Computed values

AlGeTaO6 (space group No. 102); PBEsol; static dielectric constant κ 20.3
KRuO3 (space group R-3), +3% biaxial strain in the (0001) plane; OFR2 (remark: doubtful: the average over energy may be far from the value at the Fermi level itself, and can even change the other way); D(E) averaged from about 0.2 eV below to about 0.2 eV above EF 0.552 states/eV per atom
C13H17Br2N5O2Pt (space group No. 2), lattice fixed to that of C13H17Cl2N5O2Pt; HSE06+D3(BJ); calculated Eg (direct) 2.809 eV
BaCaMg4As4 (space group No. 67); HSE06; V/N 24.5 Å³ per atom
Au4Si (space group No. 87); r²SCAN; calculated band gap 0.00 eV
C20H12Br2N4O4 (space group Cc); PBEsol0; calculated Eg (direct) 3.000 eV
NaMnAs (space group P4/nmm), at 4.5 GPa; PET-OMat-S (machine-learned potential); G_VRH 31.56 GPa; polycrystalline Young's modulus (Hill) 81.08 GPa; C11 97.59 GPa; C12 46.68 GPa; C13 45.42 GPa; C33 94.54 GPa
MgPdGa (space group I4mm); PBEsol; lattice parameter along the a axis 3.257 Å; unit-cell parameter c 8.894 Å; density 7.058 g/cc; mean nearest-neighbor separation 2.676 Å
Al2B3N3P2 (space group R3m); r2SCAN+rVV10; density 3.102 g/cc; mean nearest-neighbor separation 1.751 Å; lattice parameter along the a axis 2.826 Å; unit-cell parameter c 44.21 Å; avg. 1NN shell distance (Al site) 1.849 Å
Mo2N (space group I41/amd), +3.6% shear strain between [110] and [001]; LDA; calculated band gap 0.00 eV [measured: unstrained Mo2N (phase not stated): band gap = 0 eV (a metal, no gap)]
Mn3Ge (space group Pm-3m), +1.5% shear strain between [001] and [110]; PBEsol; magnetic moment 1.25 μB per atom [measured: unstrained Mn3Ge (D0_22, I4/mmm): saturation moment per atom = 0.23 μB (298 K, composition Mn3.4Ge)]
MoGeO2 (space group No. 156); LDA; D(E) averaged from about 0.2 eV below to about 0.2 eV above EF 0.351 states/eV per atom; average vF 5.893 10⁵ m/s